monoclinic NbInO4 (space group P2/c), +2% equibiaxial strain in (001) by GGA-PBEsol (remark: doubtful) -> mean electron effective mass 1.06 electron masses